compound & case & functional & remark & result \\
\hline
benzene adsorbed on α-quartz SiO2(0001) with 9.7 geminal silanols per nm² & coverage 0.70 per nm², intact & r2SCAN+rVV10 & - & shortest nonbonded distance from adsorbate H to surface O 2.78 Å \\
Zr(NEtMe)4 adsorbed on 4H-SiC(0001), with one OH on each top Si atom & molecularly adsorbed at 0.56 per nm² & r2SCAN+rVV10 & an idealized termination & shortest nonbonded distance from adsorbate H to surface O 2.41 Å; largest change in Zr-N bond length on adsorption 0.043 Å \\
Ga(tBu)3 adsorbed on hydroxylated α-Al2O3(0001), with 15.3 bridging OH per nm² & molecularly adsorbed at 0.73 per nm² & r2SCAN+rVV10 & - & shortest nonbonded distance from adsorbate H to surface O 2.23 Å; largest change in Ga-C bond length on adsorption 0.014 Å \\
SiPh(OMe)3 adsorbed on bare α-MoO3(010) & molecularly adsorbed at 0.77 per nm² & r2SCAN+rVV10 & - & shortest nonbonded distance from adsorbate H to surface O 2.49 Å \\